{"compound": "Ir₄HgIn₃", "space_group": "P4/mmm", "method": "MACE-MPA-0 (machine-learned potential)", "remark": "doubtful: it relaxed to a cell whose proportions differ from the given one's by over 8%", "ΔH_f [eV/atom]": 0.11}
{"compound": "Sr₄Ti₄O₁₁", "space_group": "Amm2", "method": "DFT-r2SCAN", "ΔH_f [eV/atom]": -3.36}
{"compound": "dicalcium nitride", "space_group": "R3̄m", "method": "rev-vdW-DF2", "ΔH_f [eV/atom]": -0.90}
{"compound": "La₂GeBr₂", "space_group": "R3̄m", "method": "optB88-vdW", "ΔH_f [eV/atom]": -1.74}
{"compound": "ScNi₄Li", "space_group": "F4̄3m", "method": "OFR2", "ΔH_f [eV/atom]": -0.34}
{"compound": "CrPt₄AuP", "space_group": "P4/mmm", "method": "AM05", "remark": "doubtful: it includes the strain energy of another functional's geometry", "ΔH_f [eV/atom]": -0.25}
{"compound": "CdSn4Se5", "space_group": "I4/m", "method": "DFT (LDA)", "remark": "doubtful: it includes the strain energy of another functional's geometry", "ΔH_f [eV/atom]": -0.48}
{"compound": "ThSnTe₃", "space_group": "P2₁/m", "method": "DFT-HSE06", "ΔH_f [eV/atom]": -0.97}
{"compound": "Mn5Si3-type Y₅Si₃", "method": "SevenNet-0 (machine-learned potential)", "ΔH_f [eV/atom]": -0.74}
{"compound": "RuCo₄Al₅", "space_group": "Cmmm", "method": "DFT-PBEsol", "ΔH_f [eV/atom]": -0.63}
{"compound": "Au₆AgAl₂", "space_group": "Fmmm", "method": "vdW-DF2", "remark": "doubtful: it includes the strain energy of another functional's geometry", "ΔH_f [eV/atom]": -0.01}
{"compound": "NbIr₂", "space_group": "P6/mmm", "method": "OFR2", "ΔH_f [eV/atom]": -0.32}
{"compound": "Li₂MgSnS₄", "space_group": "Pc", "method": "DFT-PBEsol", "ΔH_f [eV/atom]": -1.07}
{"compound": "Mo₂Ga₂C", "space_group": "P6₃/mmc", "method": "DFT-r2SCAN", "ΔH_f [eV/atom]": -0.17}
{"compound": "Zn₆GaAl", "space_group": "Cmmm", "system": "Cmmm order", "method": "DFT-PBEsol", "ΔH_f [eV/atom]": 0.03}
{"compound": "RbNaCu₄Cl₄I₂", "space_group": "Pm", "method": "DFT-PBEsol", "ΔH_f [eV/atom]": -0.88}
{"compound": "ZrTiMo₂Si₂", "space_group": "Pmn2₁", "method": "r2SCAN+SOC", "ΔH_f [eV/atom]": -0.70}
{"compound": "Y₂FePt₃Si₄", "space_group": "P4̄m2", "method": "vdW-DF-C09", "remark": "doubtful: it includes the strain energy of another functional's geometry", "ΔH_f [eV/atom]": -1.01}
{"compound": "double perovskite Cs₂CuBiCl₆", "method": "GAM", "ΔH_f [eV/atom]": -1.37}
{"compound": "ZrPtSe₃Te", "space_group": "Cm", "method": "rev-vdW-DF2", "ΔH_f [eV/atom]": -0.73}
{"compound": "HfCo₂Ga", "space_group": "P4₂/mmc", "method": "PET-OMat-S (machine-learned potential)", "ΔH_f [eV/atom]": -0.37}
{"compound": "RuGe", "space_group": "C2/m", "method": "rVV10", "ΔH_f [eV/atom]": -0.02}
{"compound": "RhNiCu₅", "space_group": "Cm", "method": "DFT-PBEsol", "ΔH_f [eV/atom]": 0.05}
{"compound": "Eu₂Pt", "space_group": "Fm3̄m", "method": "DFT-PBEsol", "ΔH_f [eV/atom]": -0.76}
{"compound": "Ba₂SnO₂Se₂", "space_group": "P2₁/m", "method": "DFT-PBEsol", "ΔH_f [eV/atom]": -1.86}
{"compound": "Mn₅Ga", "space_group": "Cmmm", "method": "DFT (LDA)", "remark": "doubtful: it includes the strain energy of another functional's geometry", "ΔH_f [eV/atom]": -0.04}
{"compound": "Cu₄Ge₂SeSTe₄", "space_group": "Cm", "method": "MS2", "remark": "doubtful: it includes the strain energy of another functional's geometry", "ΔH_f [eV/atom]": -0.09}
{"compound": "InGaTe₂", "space_group": "P3m1", "method": "r2SCAN+D3(BJ)", "ΔH_f [eV/atom]": -0.41}
{"compound": "Ag₂CdGeTe₄", "space_group": "I4̄2m", "method": "DFT (LDA)", "remark": "doubtful: it includes the strain energy of another functional's geometry", "ΔH_f [eV/atom]": -0.07}
{"compound": "LiHg₂AlSe₄", "space_group": "I4̄", "method": "WC", "ΔH_f [eV/atom]": -0.69}
{"compound": "Ir₂GaB", "space_group": "Cmcm", "method": "DFT-r2SCAN", "ΔH_f [eV/atom]": -0.33}
{"compound": "ZnY₂Cu₂", "space_group": "P4/mbm", "method": "DFT-r2SCAN", "ΔH_f [eV/atom]": -0.28}